Computed values

Task: estimate the SCAN result for GeV2C2Sn (space group No. 156) (remark: doubtful: it includes the strain energy of another functional's geometry).
Answer: formation energy 0.47 eV per atom

Q: What does MACE-MPA-0 (machine-learned potential) give for TiNbC2 (space group No. 166)?
A: The formation energy is -0.74 eV per atom.

Task: estimate the DFT-LDA result for RuNi2Si6 (space group No. 139) (remark: doubtful: it includes the strain energy of another functional's geometry).
Answer: formation energy -0.45 eV per atom

Q: What does DFT-LDA give for Zr2TiMoTe8 (space group No. 10) (remark: doubtful: it includes the strain energy of another functional's geometry)?
A: The formation energy is -0.62 eV per atom.